Simulation summary

According to PBEsol on r2SCAN geometries, Ag interstitial in a-Ir45Ta55 (relaxed from the largest voids, site-averaged) (remark: not checked against measurements; a learned potential made the glass; other atoms move most in some hops) has a solution energy at the saddle point of the lowest-barrier hop, relative to bulk Ag of 3.17 eV.
According to PBEsol on r2SCAN geometries, Mg interstitial in a-TaC (relaxed from the largest voids, site-averaged) (remark: the same calculation in r2SCAN missed its lab check; a learned potential made the glass; an estimate, as the glass settled further at some sites; the glass settled further at some sites; other atoms move most in some hops; single hops understate the barrier to diffusion) has a solution energy at the saddle point of the lowest-barrier hop, relative to bulk Mg of 1.14 eV.